Simulation summary

Crystal & Space group & Case & Functional & Result \\
\hline
HfSnPtSe$_6$ & P3m1, no. 156 & - & r2SCAN+D3(BJ) & hole effective mass (harmonic mean over directions) 0.944 m₀ \\
WFe2Ni & P4/mmm & -0.8% biaxial strain in the (001) plane & GGA-PBEsol & lattice parameter along the a axis 3.580 Å; cell parameter along the c axis 3.551 Å; theoretical density 12.92 g cm⁻³; avg. NN distance r$_{NN}$ 2.521 Å; shortest bond length from Fe to its first coordination sphere 2.521 Å; distance from Fe to its farthest first-shell neighbor 2.531 Å \\